| compound | symmetry | case | theory | remark | result |
|---|---|---|---|---|---|
| bare C54-TiSi2(001) | - | N atom (bonded to H, and to 2 Si and 2 Ti of the surface) of intact adsorbed NH, coverage 0.64 per nm² | r2SCAN on r2SCAN+rVV10 geometries | the thin slab distorts; the surface is metastable, as it has a lower form | ground-state q_Bader(N) -2.00 e; Bader charge on N in the core-hole state, including the charge of the hole -1.65 e; increase in the adsorbate's Bader electron population with the core hole (an overestimate of the charge transfer) 0.44 |
| pristine (0001) facet of hexagonal-phase La₂O₃ | - | N atom (bonded to 2 C and Si, and to La of the surface; one of 2 alike) of intact adsorbed SiMe2(NMe2)2, coverage 0.83 per nm² | r2SCAN on r2SCAN+rVV10 geometries | a little less sure, as it converged slowly | Bader charge on N in the core-hole state, including the charge of the hole -1.26 e; increase in the adsorbate's Bader electron population with the core hole (an overestimate of the charge transfer) 0.18 |
| wurtzite GaN | P63mc | Sc on Ga's site next to interstitial N, charge -1 | r²SCAN | - | Bader charge on a single N atom at 4.1 Å from the defect centre -1.61 e; Bader charge on a single Ga atom at 4.1 Å from the defect centre 1.60 e |
| m-phase HfO₂(001) contacted on both sides by TaN(001) | - | N atom (bonded to 1 Hf at 2.15 Å and 4 Ta at 2.26 to 2.32 Å; 2.7 Å from the defect's centre; 1.0 Å outside the electrode's outer plane) at interstitial H (1.8 Å into the monoclinic HfO2(001) from the electrode's outer plane) in a stack | r²SCAN | one small model of the interface; the stack has a lower, rebuilt form | q_Bader(N) in the ground state -1.65 e |
| amorphous Si₃N₄ with surface densities of 4.3 F per nm² and 4.3 NH per nm² | - | N atom (bonded to H and 2 C, and to Si of the surface; donating an H bond to N) of intact adsorbed HNMe2, coverage 0.86 per nm² | r2SCAN on r2SCAN+rVV10 geometries | one small patch, and a learned potential made the glass; the surface is metastable, as it has a lower form | ground-state q_Bader(N) -1.31 e; Bader charge on N in the core-hole state, including the charge of the hole -1.26 e; increase in the adsorbate's Bader electron population with the core hole (an overestimate of the charge transfer) 0.18 |
| zinc-blende BN | - | beryllium-vacancy pair (Be_B–Vac_N), charge +2, atom: N with 3 B at 1.52 to 1.57 Å and 1 Be at 1.58 Å, 1.6 Å from the defect | r²SCAN | - | N Bader charge q (ground state) -2.26 e; Δq_Bader(N) relative to the pristine bulk -0.07 e |
| clean, distorted cubic TaN(100) surface | - | surface N atom (bonded to 5 Ta, and to Mo of the adsorbate; 0.6 Å below the adsorbate-free surface's top heavy atom) beside reacted MoOCl4 (split into Cl4Mo (on N and Ta) and O (on Ta)), coverage 0.65 per nm² | r2SCAN on r2SCAN+rVV10 geometries | the thin slab distorts; the surface is metastable, as it has a lower form; other products may be lower | ground-state q_Bader(N) -1.74 e; Bader charge on N in the core-hole state, including the charge of the hole -1.45 e |
| hydroxylated anatase TiO2(001), with 4.7 terminal OH per nm² | - | N atom (in C4H13N2Si; bonded to 2 C and Si; accepting an H bond from O) of the adsorbed product of the step O-H* + SiH(NMe2)3 → O-SiH(NMe2)2* + HNMe2, coverage 0.78 per nm² | r2SCAN on r2SCAN+rVV10 geometries | the real surface's full reconstruction is left out; the product may have lower forms | ground-state q_Bader(N) -1.52 e; Bader charge on N in the core-hole state, including the charge of the hole -1.32 e; increase in the adsorbate's Bader electron population with the core hole (an overestimate of the charge transfer) 0.15 |